Computed values

* Rb2SrCdAs2 (#115): PET-OMAD-S (machine-learned potential) elastic constant C44 8.61 GPa, Poisson's ratio (Hill average) 0.279, longitudinal speed of sound in a polycrystal 2.968 km/s, transverse speed of sound in a polycrystal 1.644 km/s, elastic Debye temperature 171.0 K
* Y6In3O2 (#139): MACE-MPA-0 (machine-learned potential) elastic constant C44 23.02 GPa, Poisson's ratio (Hill average) 0.277, longitudinal speed of sound in a polycrystal 4.169 km/s, transverse speed of sound in a polycrystal 2.316 km/s, elastic Debye temperature 263.4 K
* TiMo3 (#225): DFT-PBEsol elastic constant C44 58.70 GPa, Poisson's ratio (Hill average) 0.356, longitudinal speed of sound in a polycrystal 6.079 km/s, transverse speed of sound in a polycrystal 2.873 km/s, elastic Debye temperature 388.4 K
* Ta4C5 (#87): SevenNet-l3i5 (machine-learned potential) elastic constant C44 129.9 GPa, Poisson's ratio (Hill average) 0.258, longitudinal speed of sound in a polycrystal 6.306 km/s, transverse speed of sound in a polycrystal 3.604 km/s, elastic Debye temperature 517.6 K
* Fe2CoPt3Ni2 (#160): PET-OMat-S (machine-learned potential) elastic constant C44 60.63 GPa, Poisson's ratio (Hill average) 0.322, longitudinal speed of sound in a polycrystal 4.764 km/s, transverse speed of sound in a polycrystal 2.443 km/s, elastic Debye temperature 344.7 K
* Fe7Co (#166): SevenNet-0 (machine-learned potential) elastic constant C44 39.55 GPa, Poisson's ratio (Hill average) 0.298, longitudinal speed of sound in a polycrystal 4.298 km/s, transverse speed of sound in a polycrystal 2.306 km/s, elastic Debye temperature 339.9 K
* CuCoSe2 (#115): r2SCAN+rVV10 (remark: not the ground state; doubtful) elastic constant C44 12.82 GPa, Poisson's ratio (Hill average) 0.243
* CuZn2Ge (P63/mmc): MACE-MPA-0 (machine-learned potential) elastic constant C44 8.92 GPa, Poisson's ratio (Hill average) 0.447
* TiTa4Co5 (P4/mmm): PET-OMat-S (machine-learned potential) elastic constant C44 70.66 GPa, Poisson's ratio (Hill average) 0.390, longitudinal speed of sound in a polycrystal 4.474 km/s, transverse speed of sound in a polycrystal 1.901 km/s, elastic Debye temperature 265.9 K
* SnB2MoO6 (#148): MACE-MPA-0 (machine-learned potential) elastic constant C44 23.28 GPa, Poisson's ratio (Hill average) 0.345, longitudinal speed of sound in a polycrystal 5.115 km/s, transverse speed of sound in a polycrystal 2.486 km/s, elastic Debye temperature 364.1 K
* Zr2CoNiSb2 (#115): MACE-MPA-0 (machine-learned potential) elastic constant C44 81.70 GPa, Poisson's ratio (Hill average) 0.271, longitudinal speed of sound in a polycrystal 5.959 km/s, transverse speed of sound in a polycrystal 3.339 km/s, elastic Debye temperature 416.4 K
* NbCu3Al2 (P63/mmc): SevenNet-0 (machine-learned potential) elastic constant C44 6.06 GPa, Poisson's ratio (Hill average) 0.443, longitudinal speed of sound in a polycrystal 4.897 km/s, transverse speed of sound in a polycrystal 1.561 km/s, elastic Debye temperature 220.3 K
* Mg2CaBN3 (#194): PET-OMAD-S (machine-learned potential) elastic constant C44 11.59 GPa, Poisson's ratio (Hill average) 0.380, longitudinal speed of sound in a polycrystal 7.010 km/s, transverse speed of sound in a polycrystal 3.086 km/s, elastic Debye temperature 428.5 K
* La2NiAl4Ge2 (#139): PET-OMat-S (machine-learned potential) elastic constant C44 43.99 GPa, Poisson's ratio (Hill average) 0.213, longitudinal speed of sound in a polycrystal 5.121 km/s, transverse speed of sound in a polycrystal 3.093 km/s, elastic Debye temperature 372.4 K
* RbLiCdSe2 (#119): SevenNet-0 (machine-learned potential) elastic constant C44 4.39 GPa, Poisson's ratio (Hill average) 0.298, longitudinal speed of sound in a polycrystal 2.551 km/s, transverse speed of sound in a polycrystal 1.368 km/s, elastic Debye temperature 149.3 K
* B5AlN4As2 (R3): MACE-MPA-0 (machine-learned potential) elastic constant C44 44.82 GPa, Poisson's ratio (Hill average) 0.300, longitudinal speed of sound in a polycrystal 7.330 km/s, transverse speed of sound in a polycrystal 3.918 km/s, elastic Debye temperature 600.9 K